Calculated properties

According to HSE06 on r2SCAN+rVV10 geometries, Pca2₁ Hf$_{0.5}$Zr$_{0.5}$O$_{2}$ with 3.12% Mg on cation sites, compensated by vacancies on 1.56% of O sites (on a (111) polar-phase template at -3% epitaxial strain, in its own energetically favored orientation, one Zr$_{16}$Hf$_{15}$MgO$_{63}$ quasirandom configuration) (remark: not checked against measurements) has a film energy relative to the polar orthorhombic phase (Pca2_1) film of 0.0 meV per formula unit.